Computed values

When CaEu2H6 (P-62m) is calculated with r²SCAN+rVV10, the largest atomic moment is 6.59 μB, the magnetisation is 1.45 T and the lead of parallel spins over the best other order is 8 meV per magnetic atom.

When LaRuSbO6 (P312) is calculated with r2SCAN, the largest atomic moment is 1.15 μB.

When AgAs2O6 (C2/m) is calculated with HSE06, the largest atomic moment is 0.57 μB, the magnetisation is 0.00 T and the lead of parallel spins over the best other order is -28 meV per magnetic atom.

When Fe3Pd (Pm-3n) is calculated with PBE, the largest atomic moment is 2.77 μB, the magnetisation is 1.91 T, the size of the spin polarisation at Fermi level is 72 % and the lead of parallel spins over the best other order is 156 meV per magnetic atom.